Calculated properties

formula	theory	remark	standard deviation over sites of the Fermi level, counted upwards from the conduction band minimum, at which the ion takes two electrons and parts into a neutral O vacancy and a distant ion (charge +1) [eV]
Cl on O's site in amorphous In-Ga-Zn oxide (In:Ga:Zn = 1:4:1)	DD-PBE0	a learned potential made the glass; not checked against measurements; the sites that gave a value needn't be typical; some of the neutral vacancies are shallow in r2SCAN, and may ionise in a larger cell	0.24